Simulation summary

With r²SCAN+rVV10, we obtain for SrICl (Pnma) (gap: HSE06, wavelength: 589, thickness: 500) a calculated Kane parameter E_p for the transition across the lowest direct bandgap of 0.00 eV.
Calculations on orthorhombic K2ZnTe2 (Ibam, No. 72) (gap: G0W0, wavelength: 589, thickness: 500) with r²SCAN+rVV10 yield a calculated Kane parameter E_p for the transition across the lowest direct bandgap of 0.08 eV.